According to harmonic transition-state theory on optB88-vdW//rev-vdW-DF2, the reaction Mo((CH3)3CN)2(N(CH3)2)* → Mo((CH3)3CN)2* + N(CH3)2* on Mo(321) (remark: the same calculation in rev-vdW-DF2 missed its lab check on barriers) has a log10 of the forward rate constant in s⁻¹ (200 °C) of 7.4, a log10 of the forward rate constant in s⁻¹ (300 °C) of 8.5, a log10 of the forward rate constant in s⁻¹ (400 °C) of 9.3 and a log10 of the backward rate constant in s⁻¹ (300 °C, per site at unit coverages) of -2.0.
At the harmonic transition-state theory on optB88-vdW//rev-vdW-DF2 level, decomposition of surface-bound Ru(cyclo-C(CH2CH2)CHCHCHCHCH)(CH2CHCHCH2) to adsorbed Ru(CH2CHCHCH2) and adsorbed cyclo-C(CH2CH2)CHCHCHCHCH on ruthenium (10-15) (remark: the same calculation in rev-vdW-DF2 missed its lab check on barriers; a bond is so stretched that an adsorbate may be little more than its pieces; the barrier may be too low, as DFT didn't follow the whole path) shows a log10 of the forward rate constant in s⁻¹ (200 °C) of 9.8, a log10 of the forward rate constant in s⁻¹ (300 °C) of 10.3 and a log10 of the forward rate constant in s⁻¹ (400 °C) of 10.7.
At the harmonic transition-state theory on optB88-vdW//rev-vdW-DF2 level, the bond scission of adsorbed Al(CH3)2F that gives Al(CH3)2* and F* on rhodium (111) (remark: the same calculation in rev-vdW-DF2 missed its lab check on barriers) shows a log10 of the forward rate constant in s⁻¹ (200 °C) of -1.8, a log10 of the forward rate constant in s⁻¹ (300 °C) of 0.8, a log10 of the forward rate constant in s⁻¹ (400 °C) of 2.7, a log10 of the backward rate constant in s⁻¹ (300 °C, per site at unit coverages) of 12.0 and a log10 of the reaction probability per collision from the gas (300 °C) of -0.8.
At the harmonic transition-state theory on r²SCAN+rVV10//rev-vdW-DF2 level, cyclo[CH(O)CHCHCHCH]* → cyclo[CCHCH(O)CHCH]* + H* on Ir(211) (remark: the same calculation in rev-vdW-DF2 missed its lab check on barriers) shows a log10 of the forward rate constant in s⁻¹ (200 °C) of 3.9, a log10 of the forward rate constant in s⁻¹ (300 °C) of 5.5, a log10 of the forward rate constant in s⁻¹ (400 °C) of 6.7 and a log10 of the backward rate constant in s⁻¹ (300 °C, per site at unit coverages) of 7.6.
At the harmonic transition-state theory on rev-vdW-DF2 level, the bond scission of adsorbed CH3CH2I that gives CH3CHI* and H* on copper (111) (remark: this method missed its lab check on barriers) shows a log10 of the forward rate constant in s⁻¹ (200 °C) of -1.7, a log10 of the forward rate constant in s⁻¹ (300 °C) of 0.8, a log10 of the forward rate constant in s⁻¹ (400 °C) of 2.5, a log10 of the backward rate constant in s⁻¹ (300 °C, per site at unit coverages) of 6.3 and a log10 of the reaction probability per collision from the gas (300 °C) of -9.7.
According to harmonic transition-state theory on RPBE//rev-vdW-DF2, 1,3-CHD_ads → cyclo[CH2CHCHCHCHCH]_ads + H_ads on the (0001) facet of Co (chd: 1,3-cyclohexadiene) has a log10 of the forward rate constant in s⁻¹ (200 °C) of 11.3, a log10 of the forward rate constant in s⁻¹ (300 °C) of 11.6, a log10 of the forward rate constant in s⁻¹ (400 °C) of 11.8, a log10 of the backward rate constant in s⁻¹ (300 °C, per site at unit coverages) of 7.4 and a log10 of the reaction probability per collision from the gas (300 °C) of -6.5.
According to harmonic transition-state theory on RPBE//rev-vdW-DF2, CH3N(CH3)CH2CHN(CH2)CH3(ads) → CH3N(CH3)CH2CHN(CH)CH3(ads) + H(ads) on CoAl(110) with mixed Al/Co termination has a log10 of the forward rate constant in s⁻¹ (200 °C) of 9.9, a log10 of the forward rate constant in s⁻¹ (300 °C) of 10.6, a log10 of the forward rate constant in s⁻¹ (400 °C) of 11.1 and a log10 of the backward rate constant in s⁻¹ (300 °C, per site at unit coverages) of 4.4.